First-principles data

At the r2SCAN+rVV10 level, MgO(111), fluorinated (13.1 μ-F per nm²), with 6.6 HF adsorbed per nm² (0.92 nm² surface cell) (remark: a rebuilt layer, which a real surface needn't reach; from a provisional projection) shows a mean H-O ICOHP (added H bonded to 1 O) of -9.42 eV and a mean H-O bond order ICOBI (added H bonded to 1 O) of 0.75. According to r2SCAN+rVV10, HCl-covered rutile GeO2(110) (3.7 HCl/nm², initially bare) (1.07 nm² surface cell) (remark: from a provisional projection; sensitive to the slab's thickness) has a mean H-O ICOHP (added H bonded to 1 O) of -8.78 eV and a mean H-O bond order ICOBI (added H bonded to 1 O) of 0.72.